AlNi3 [Pm-3m], interstitial He, in equilibrium with helium at 1 bar, assuming no compound precipitates
functional: DFT-r2SCAN
remark: not checked against measurements; run without spin, though r2SCAN would give the crystal moments
log₁₀ solubility of He (He/host atomic ratio) at 100 °C: -64.8
log₁₀ solubility of He (He/host atomic ratio) at 400 °C: -38.6
log₁₀ solubility of He (He/host atomic ratio) at 800 °C: -26.4

ZrN [Fm-3m], interstitial He, under 1 bar of He, if no compound forms
functional: PBEsol on rescaled r2SCAN geometries
remark: not checked against measurements
log₁₀ solubility of He (He/host atomic ratio) at 100 °C: -61.0
log₁₀ solubility of He (He/host atomic ratio) at 400 °C: -36.7
log₁₀ solubility of He (He/host atomic ratio) at 800 °C: -25.5

AlCo [Pm-3m], interstitial He, in equilibrium with helium at 1 bar, assuming no compound precipitates
functional: RPBE on rescaled r2SCAN geometries
remark: not checked against measurements; run without spin, though r2SCAN would give the crystal moments
log₁₀ solubility of He (He/host atomic ratio) at 100 °C: -82.8
log₁₀ solubility of He (He/host atomic ratio) at 400 °C: -48.6
log₁₀ solubility of He (He/host atomic ratio) at 800 °C: -32.7